| formula | space group | functional | remark | energy of mixing from BaMgO2 and BaCdO2 in the P3121 structure [meV/atom] |
|---|---|---|---|---|
| Ba$_{3}$Mg$_{2}$CdO$_{6}$ | C2, No. 5 | rSCAN | doubtful: it includes the strain energy of another functional's geometry | 0.807 |